DFT-LDA run on Ba3Sn2Te7 [I4/mmm] (remark: doubtful: it includes the strain energy of another functional's geometry) finished: formation energy from the elements = -0.89 eV atom⁻¹
GGA-PBE run on W2MoSi6 [C222], +2.4% biaxial strain in the (100) plane, other dimensions held finished: energy relative to the unstrained structure = 24.91 meV atom⁻¹, average in-plane stress (tensile positive) = 11.58 GPa
GGA-PBEsol run on rock-salt InN [Fm-3m] finished: lattice parameter a = 4.650 Å, theoretical density = 8.510 g/cm^3, average nearest-neighbor distance = 2.325 Å; vs expt.: InN (P63mc): density 6.88 g/cm³
DFT-LDA run on Si3Ge2Sn [Imm2] (remark: doubtful: it includes the strain energy of another functional's geometry) finished: formation energy from the elements = 0.07 eV atom⁻¹
PBEsol0 run on Hg4Se3S [P-43m] finished: calculated energy band gap = 0.55 eV
GGA-PBEsol run on CdHg2ZnS4 [Amm2], +1.5% biaxial strain in the (100) plane finished: energy relative to the unstrained structure = 3.073 meV atom⁻¹, average in-plane stress (tensile positive) = 1.484 GPa
SevenNet-l3i5 (machine-learned potential) run on FeNi3B3 [Cc] finished: lowest ω_opt(Γ) (< 0 if imaginary) = 90.30 cm⁻¹
PET-OMat-S (machine-learned potential) run on BiSbI6, 2D sheet, -2% uniaxial strain along a shortest lattice vector finished: energy relative to the unstrained structure = 0.826 meV atom⁻¹, 2D uniaxial stress σ (positive in tension) = -0.206 N/m